trigonal Cu4MnTe4 (space group #164) by r²SCAN -> crystallographic density Dx 6.59 g/cm³, formation energy with respect to competing phases 60 meV/atom, cohesion energy 3.24 eV/atom, D(EF) 0.38 per eV per atom
tetragonal ZrCo2B2 (space group #139) by r²SCAN -> crystallographic density Dx 7.51 g/cm³, formation energy with respect to competing phases 27 meV/atom, cohesion energy 6.09 eV/atom, D(EF) 0.34 per eV per atom
trigonal LiMg3Rh2 (space group #164) by r²SCAN -> crystallographic density Dx 5.11 g/cm³, formation energy with respect to competing phases 22 meV/atom, cohesion energy 3.33 eV/atom, D(EF) 0.32 per eV per atom
triclinic Zn7IrO4(O2)6 (space group #1) by r²SCAN -> crystallographic density Dx 6.36 g/cm³, cohesion energy 3.43 eV/atom
rhombohedral ScTiN2 (space group #166) by PBEsol -> crystallographic density Dx 4.98 g/cm³, formation energy with respect to competing phases -6 meV/atom, D(EF) 0.32 per eV per atom
trigonal CaHf2OsIr2 (space group #164) by r²SCAN -> crystallographic density Dx 15.20 g/cm³, cohesion energy 6.83 eV/atom, D(EF) 0.285 per eV per atom
La3Ga5HfO14 (space group P321) by r²SCAN -> crystallographic density Dx 6.30 g/cm³, formation energy with respect to competing phases 2 meV/atom, cohesion energy 6.02 eV/atom
rhombohedral NdThCo4 (space group #160) by r²SCAN -> crystallographic density Dx 10.39 g/cm³, formation energy with respect to competing phases 92 meV/atom, D(EF) 0.52 per eV per atom
tetragonal VFe6Ge (space group #123) by r²SCAN -> crystallographic density Dx 8.06 g/cm³, formation energy with respect to competing phases 29 meV/atom, cohesion energy 4.65 eV/atom, D(EF) 0.39 per eV per atom
Zr2CTe (space group P63/mmc) by r²SCAN -> crystallographic density Dx 7.33 g/cm³, formation energy with respect to competing phases -29 meV/atom, cohesion energy 6.37 eV/atom, D(EF) 0.21 per eV per atom
orthorhombic Pt3Si by PBEsol -> crystallographic density Dx 17.44 g/cm³, formation energy with respect to competing phases 35 meV/atom, D(EF) 0.18 per eV per atom; vs expt.: density = 17.19 g/cm³ (β, CFe3 type)
trigonal Fe4AlGe (space group #156) by r²SCAN -> crystallographic density Dx 7.28 g/cm³, formation energy with respect to competing phases 100 meV/atom, cohesion energy 4.40 eV/atom, D(EF) 0.84 per eV per atom